r2SCAN+rVV10 predicts that tetrakis(dimethylamido)zirconium adsorbed on a full inhibitor layer of bis(dimethylamino)dimethylsilane (bound by SiMe2(NMe2)2 + H* → SiC4H12N* + C2H7N; 2.3 per nm²), less one molecule per cell, on hydroxylated monoclinic ZrO2(-111), with 4.5 bridging OH per nm² (1.33 nm² cell) has a minimum N(molecule)–Zr(surface) distance of 2.45 Å, a minimum Zr(molecule)–O(surface) distance of 2.31 Å, an elevation of the precursor's Zr above the highest non-hydrogen atom of the undisturbed layer of -0.8 Å and a sum of the Bader net atomic charges over the adsorbed molecule of 0.06 e.
PBEsol ΔSCF on r2SCAN+rVV10 geometries predicts that an O atom (bonded to H and C, and to Ru of the surface) of intact adsorbed CF3COOH on clean (110) surface of RuAl (areal coverage of 1.00 per square nanometer) (remark: its lab check passed, but had no case like this) has an O 1s binding energy (referenced to the Fermi level, calibrated to one measured line) of 533.46 eV.
PBEsol ΔSCF on r2SCAN+rVV10 geometries gives a Hf atom (in H2HfI2N; bonded to N and 2 I, and to 2 O of the surface) of the adsorbed product of the step O-HfI3* + NH3 → O-HfI2(NH2)* + HI (earlier: HfI4 binds at O-H and loses I as HI) on hydroxylated α-cristobalite SiO2(101) (single silanols, 4.9 OH/nm²) (areal coverage of 0.61 per square nanometer) (remark: not checked against measurements; the product may have lower forms; less sure for a transition metal in a compound) a Hf 4f7/2 BE shift from Hf with 4 bonded I neighbors in HfI4 vapor of -0.61 eV.
ωB97M-V//r2SCAN+rVV10 predicts that 1,3-diisopropyltriazene adsorbed on hydroxylated α-Al2O3(0001), with 15.3 bridging OH per nm² (coverage 0.73 per nm², intact) (remark: not checked against measurements) has an adsorption energy, negative when adsorption is favourable of -1.13 eV.